PET-OMAD-S (machine-learned potential) predicts that TiCuSiP (P4/nmm) has a lowest optical phonon at the zone centre (negative if imaginary) of 113.1 cm⁻¹.